Computed values

According to DD-r²SCAN, Be on Hf's site in monoclinic HfO2 in P21/c (net spin 1 μB at charge -1 and 0 μB at charge -2) (remark: it has rearranged away from the named sites; one charge is never the lowest (negative U); such values missed their lab check) has an effective harmonic phonon energy of the q = -1 potential energy curve in the -1/-2 configuration coordinate diagram of 29 meV, an E(q = -2, R_eq of q = -1) − E(q = -2, R_eq of q = -2) of 1.50 eV, a S_HR in charge state -2, from the geometry of charge state -1 of 41, an effective harmonic phonon energy of the q = -2 potential energy curve in the -1/-2 configuration coordinate diagram of 32 meV and a luminescence band width at 0 K for capture of an electron by the defect with charge -1 of 0.59 eV.